Simulation summary

- polar orthorhombic hafnia (space group #29), nitrogen on the oxygen site (N_O), charge 0, spin 1/2, on the O site with 3 Hf at a mean 2.10 Å, about C1 symmetry, nucleus: Hf with 6 O at 2.04 to 2.23 Å and 1 N at 2.18 Å, 2.18 Å from the atom with the most spin: HSE06 (remark: the electron may be partly the host's own; the isotropic part lacks core polarization) principal ¹⁷⁷Hf hyperfine value (smallest in size) -16.2 MHz, principal ¹⁷⁷Hf hyperfine value (middle in size) -17.4 MHz, principal ¹⁷⁷Hf hyperfine value (largest in size) -18.9 MHz
- HfZrO4 (HZO) (space group #7), titanium on the hafnium site (Ti_Hf), polar orthorhombic phase, Hf and Zr in alternate (001) planes, charge -2, spin 1, about C1 symmetry, nucleus: Hf with 7 O at 2.06 to 2.29 Å, 3.53 Å from the atom with the most spin: HSE06 (remark: hardly checked against measurements for such a metal; the isotropic part lacks core polarization) principal ¹⁷⁷Hf hyperfine value (smallest in size) 2.58 MHz, principal ¹⁷⁷Hf hyperfine value (middle in size) 2.76 MHz, principal ¹⁷⁷Hf hyperfine value (largest in size) 3.06 MHz